tetragonal ordered Hg₀.₈Zn₀.₂S (I4̄m2) (in the Cd₄ZnS₅ lattice) was studied in r²SCAN, where its mean distance to the nearest neighbour equals 2.486 Å and its mean distance from the Hg site to its 4 nearest neighbours equals 2.542 Å.

monoclinic ordered Mg₀.₈Zn₀.₂S₀.₄Se₀.₂Te₀.₄ (Cm) was studied in PBEsol+D3(BJ), where its energy of mixing from Zn5S2SeTe2 and Mg5S2SeTe2 in the Cm structure equals 18.00 meV/atom.